Sr2Co2O5 (Amm2) was studied in r2SCAN+U, where its ρ equals 5.21 g/cm3 and its energy above the lowest-energy combination of other phases equals 25 meV/atom.
TlCuFeS2 (Cc) was studied in r2SCAN, where its volume per atom equals 20.0 Å^3/atom.
NaMnWCl6 (R3) was studied in r2SCAN+U, where its volume per atom equals 24.1 Å^3/atom.
Y3Pt6Al5 (Immm) was studied in r2SCAN, where its volume per atom equals 18.0 Å^3/atom.
Within PBE, Bi2Te (P-3m1) is found to have a volume per atom of 36.2 Å^3/atom.
Within r2SCAN0, thortveitite-type scandium disilicate is found to have a heat of formation of -3.54 eV atom⁻¹.
Rb3ScNb2O8 (P-3m1) was studied in r2SCAN+rVV10, where its volume per atom equals 17.2 Å^3/atom.
Within r2SCAN, manganese tellurite (Pnma) is found to have a heat of formation of -1.44 eV atom⁻¹.
SmAg4In2 (I4/mmm) was studied in r2SCAN (remark: 4f moments left out), where its total magnetic moment per atom equals 0.00 μB per atom.
Within r2SCAN+U, Li6Mn3Sn5O16 (P2/m) is found to have a volume per atom of 11.3 Å^3/atom.
Within r2SCAN, Lu6Mn2Fe (P-62m) is found to have a total magnetic moment per atom of 0.58 μB per atom.
K2CuTaS4 (C2) was studied in an optimally tuned hybrid with spin-orbit coupling, where its computed Eg equals 4.03 eV.